First-principles data

Task: estimate the HSE06 result for an O vacancy holding one H in amorphous InGaZnO4 of low density (5.53 g/cm³) (mean over 3 sites with 2 In + 1 Ga around the site) (remark: a learned potential made the glass; not checked against measurements; leaves out levels buried in the valence band; some of its traps are shallow in r2SCAN, and may ionise in a larger cell).
Answer: filled Kohn-Sham defect level relative to the conduction band minimum (charge -1) -1.06 eV

Task: estimate the HSE06 result for a single H substituting for one O in amorphous Ga–Zn oxide of composition Ga:Zn = 1:1 (average of 9 sites, each surrounded by 2 Ga + 1 Zn) (remark: a learned potential made the glass; not checked against measurements; leaves out levels buried in the valence band; some of its traps are shallow in r2SCAN, and may ionise in a larger cell).
Answer: filled Kohn-Sham defect level relative to the conduction band minimum (charge -1) -1.75 eV